## Ag2CeTeO6 (space group R-3, No. 148)
r²SCAN results
energy separation ΔE to the next valence band: 0.00 eV

## matlockite-type BaBrF
r2SCAN+SOC results
VB split-off energy: 0.53 eV
SOC-induced valence-band spin splitting: 0.00 meV
VB spin-splitting coefficient α: 0.00 eV Å
SOC-induced conduction-band spin splitting: 0.00 meV
linear spin-splitting coefficient of the conduction band: 0.00 eV Å

## AgSc8Te3 (space group Pm, No. 6)
r²SCAN results
Bader volume averaged over Sc sites: 17.0 Å3
Bader volume averaged over Ag sites: 36.5 Å3
Bader volume averaged over Te sites: 37.0 Å3

## CuPd12Sc3 (space group P4/mmm, No. 123)
r²SCAN results
Sc 3d orbital occupancy per atom: 1.7
normalized first moment of the occupied Sc 3d projected density of states about EF: -2.68 eV
Pd 4d orbital occupancy per atom: 9.3
normalized first moment of the occupied Pd 4d projected density of states about EF: -2.74 eV
Cu 3d orbital occupancy per atom: 9.8
normalized first moment of the occupied Cu 3d projected density of states about EF: -2.12 eV

## Pt2ZrGa (space group P63/mmc)
r²SCAN results
CIE 1976 lightness: 68
a* value: 3
yellowness (b*): -13
colour coordinate C* (CIELAB): 13

## Na3FeBO7P (space group P21/m, No. 11)
r2SCAN+U results
maximum spin moment within an atomic sphere: 3.99 μB

## Hg2CsBr (space group P21/m, No. 11)
r2SCAN+rVV10 results
m*_DOS (electrons): 0.91 m0
effective density of states for electrons at T = 300 K: 2.2e+19 cm^-3
energy separation between the two lowest conduction bands: 0.00 eV
effective mass of holes: 0.87 m0
hole density-of-states effective mass: 1.9 m0
hole effective density of states (Nv) at 300 K: 6.5e+19 cm^-3

## C16H10N4 (space group P-1, No. 2)
r2SCAN+rVV10 shifted to the HSE06 gap results
index of refraction at 589 nm along a principal axis tilted 31° from a: 1.57
n(589 nm) at 46° from c: 2.16
n(589 nm) at 44° from c: 2.82

## Fe5Pd (space group Cmmm)
r²SCAN results
(ρλ)_max (worst transport axis): 11.0 ×10⁻¹⁶ Ω m²
transport spin polarisation: 64 %

## PdGeSb (space group P21/c, No. 14)
r²SCAN results
elastic constant C11: 124 GPa
elastic constant C12: 50.4 GPa
elastic constant C13: 88.2 GPa
elastic constant C22: 218 GPa
elastic constant C23: 73.9 GPa
elastic constant C33: 169 GPa

## AlRh4Mn3 (space group Pmmm, No. 47)
r²SCAN results
Bader volume averaged over Mn sites: 10.3 Å3
Bader volume averaged over Rh sites: 18.4 Å3
Bader volume averaged over Al sites: 5.5 Å3

## Mg2MnNbO6 (space group P1)
r2SCAN+U results
elastic constant C24: 29.2 GPa
elastic constant C25: -5.5 GPa
elastic constant C26: 1.7 GPa
elastic constant C34: 23.6 GPa
elastic constant C35: -11.4 GPa
elastic constant C36: -1.3 GPa

## SmPr2N3 (space group P-3m1, No. 164)
r²SCAN results
me* (∥ ab): 0.12 m0
c-axis electron effective mass: 0.11 m0

## Na2GePoO6 (space group P-31c, No. 163)
r²SCAN results
energy above the hull (EAH): 21 meV per atom
cohesion energy: 4.00 eV atom⁻¹
density: 5.53 g/cm^3
formation energy with SOC: -1.406 eV atom⁻¹

## SnMnLi2Br6 (space group R3, No. 146)
r2SCAN+U+rVV10 results
maximum spin moment within an atomic sphere: 4.55 μB

## ZnPt4Si3 (space group Pm, No. 6)
r²SCAN results
Re εr at 633 nm wavelength: 11
absorptive part ε2 of the complex permittivity for 633 nm light: 18

## C16H13BrO2S (space group P-1, No. 2)
r2SCAN+rVV10 results
energy above the hull (EAH): 221 meV per atom
cohesion energy: 5.05 eV atom⁻¹
density: 1.74 g/cm^3

## Zn4Pt15Ni (space group P4/mmm, No. 123)
r²SCAN results
main component Vzz of the EFG tensor at Ni: 4.58 ×10²¹ V/m²
electric field gradient asymmetry η at the nickel nucleus: 0.00
magnitude of e²qQ/h at the Ni site: 17.9 MHz
highest-frequency Ni NQR line: 8.97 MHz

## Sn2Ba3Ge4 (space group C2/m, No. 12)
r²SCAN results
main component Vzz of the EFG tensor at Sn: -13.0 ×10²¹ V/m²
electric field gradient asymmetry η at the tin nucleus: 0.20

## Au2Y3Ge4 (space group C2/m, No. 12)
r²SCAN results
modulus of rigidity (G): 46.7 GPa
E: 120 GPa
Poisson ratio: 0.29
density: 8.23 g/cm^3
bulk modulus under hydrostatic loading: 88.4 GPa
elastic anisotropy index Aᵁ: 0.54

## SnCu2La (space group Pmmn, No. 59)
r²SCAN results
Im ε_inter at ħω = 3 eV: 12
Im ε_inter at ħω = 5 eV: 9.0

## CrBa2O5 (space group I4mm, No. 107)
r²SCAN results
cell volume per atom: 16.6 A^3/atom

## Sn2Li2S3 (space group C2/m, No. 12)
HSE06 results
calculated band-gap energy: 0.87 eV

## Ni2Mg3Si (space group Fd-3m, No. 227)
r²SCAN results
mean Bader charge on magnesium atoms: 1.47 e
mean Bader charge on nickel atoms: -1.91 e
mean Bader charge on silicon atoms: -0.58 e